First-principles data

MgZr2CF4 (P-3m1) / r2SCAN+rVV10 / formation enthalpy: -2.94 eV/atom
CuSe (F$\bar{4}$3m, #216) / r2SCAN meta-GGA / r2SCAN square-wire resistivity ρ (w = 8 nm, T = 300 K): 28.5 uOhm cm
BiMnSe$_2$I (C2/m, #12) / r2SCAN+rVV10 / atomic volume: 27.4 Å³/atom
LaPdO2F (Pnma) / r2SCAN meta-GGA / atomic volume: 14.5 Å³/atom
KIn(SeO$_4$)$_2$ (R$\bar{3}$, #148) / HSE06 hybrid DFT / calculated band gap E$_g$: 4.92 eV
Li$_2$HgI$_4$ (P$\bar{4}$m2, #115) / HSE06 hybrid DFT / net magnetic moment μ: 0.00 μ_B/atom
HgWO4 (C2/c) / r2SCAN with independent particles and HSE06's gap, where absorption reaches 1 per μm (remark: by direct transitions alone, 0.40 eV above the indirect gap) / photon energy at which the absorption coefficient reaches 1 μm⁻¹: 4.14 eV
KSc$_3$Bi$_2$Te$_2$ (R$\bar{3}$m, #166) / DFT (PBEsol) / phonon-limited resistivity along the most conductive direction at 300 K: 37.39 uOhm cm / resistivity anisotropy ρ$_{max}$/ρ$_{min}$: 5.46 / Ziman resistivity ρ$_e$-ph at T = 77 K: 8.42 uOhm cm / temperature coefficient of the phonon-limited resistivity at 300 K: 0.36 % per K / τ$_{Drude}$(300 K): 27.4 fs / plasma frequency (PBEsol): 1.86 eV
CdBeF$_4$ (I4$_1$/a, #88) / r2SCAN meta-GGA / G-modulus: 41 GPa / Young's modulus: 110 GPa
Li$_2$SbO(BO$_3$) (Cc, #9) / r2SCAN, of the electrons alone, at long wavelengths / optical index n: 1.660 / n$_{max}$ − n$_{min}$: 0.171
RbFeSe$_2$ (C2/c, #15) / r2SCAN+rVV10 / maximum eigenvalue of the hole effective-mass tensor: 4.74 m₀ / energy separation to the next band at the valence band maximum: 0.37 eV / minimum energy separation to the next conduction band for states near the CBM: 0.03 eV / smallest energy separation to the next band among states near the valence band maximum: 0.26 eV
LiMgZn3P3 (Cm) / r2SCAN+rVV10 / atomic volume: 17.4 Å³/atom
K$_2$BeF$_4$ (Pnma, #62) / r2SCAN+rVV10 / net magnetic moment μ: 0.00 μ_B/atom
RaNbO3 (Pm-3m) / r2SCAN meta-GGA (remark: the magnetic order is undecided) / net magnetic moment μ: 0.03 μ_B/atom
Li$_2$GeWO$_6$ (R3, #146) / r2SCAN+rVV10 / net magnetic moment μ: 0.00 μ_B/atom
NbMo$_2$NiB$_3$ (Cmcm, #63) / r2SCAN+rVV10, from the Fermi surface / average unscreened plasma frequency: 2.30 eV
RaZrO$_3$ (Pm$\bar{3}$m, #221) / HSE06 hybrid DFT / calculated direct gap E$_g$^dir: 4.84 eV
V$_3$Pt (P4/mmm, #123) / r2SCAN meta-GGA / mass density: 10.43 g/cm³ / cohesive energy: 5.26 eV/atom
Hg$_2$SeCl$_2$ (I$\bar{4}$m2, #119) / r2SCAN+rVV10 / formation enthalpy: -0.55 eV/atom
CsB$_3$O$_5$ (P2$_1$2$_1$2$_1$, #19) / r2SCAN meta-GGA / B: 30 GPa / G-modulus: 13 GPa / Young's modulus: 34 GPa
K$_4$Li$_3$Be$_3$(BF$_4$)F$_{12}$ (P3, #143) / r2SCAN+rVV10 / low-frequency dielectric constant: 4.4
Na$_2$AuBi (Cmcm, #63) / HSE06 hybrid DFT / calculated direct gap E$_g$^dir: 0.68 eV
Ba$_6$PdPt (R$\bar{3}$, #148) / r2SCAN meta-GGA / mass density: 4.62 g/cm³ / energy relative to competing phases: 25 meV/atom / cohesive energy: 3.19 eV/atom / electronic density of states at the Fermi level N(E$_F$): 0.97 per eV per atom
nickel fluosilicate (R-3, No. 148) / r2SCAN+U / formation enthalpy: -3.01 eV/atom
SrMg3O4 (I-42m) / HSE06 hybrid DFT / atomic volume: 13.0 Å³/atom
antifluorite Rb$_2$S (Fm$\bar{3}$m, #225) / HSE06 hybrid DFT / calculated direct gap E$_g$^dir: 3.38 eV
CdClF (P4/nmm, #129) / r2SCAN meta-GGA / net magnetic moment μ: 0.00 μ_B/atom
IrSBr (Pmmn, #59) / QSGW / calculated band gap E$_g$: 1.31 eV
SbAs (Fm$\bar{3}$m, #225) / r2SCAN+rVV10 / net magnetic moment μ: 0.00 μ_B/atom
LiSc$_2$H$_3$O$_2$ (R3m, #160) / r2SCAN meta-GGA / formation enthalpy: -1.81 eV/atom
Cu$_2$SiS$_3$ (Cmc2$_1$, #36) / the Wannier-Mott model (on r2SCAN's masses and permittivity) / effective Bohr radius of the Mott-Wannier exciton: 11.2 Å / excitonic binding energy E$_B$ from the Mott–Wannier model: 0.085 eV
Na$_2$UO$_4$ (Pbam, #55) / r2SCAN meta-GGA / mass density: 5.98 g/cm³ / energy relative to competing phases: -28 meV/atom / cohesive energy: 5.53 eV/atom; vs experiment: Na2UO4 (phase not stated): density = 5.51 g/cm³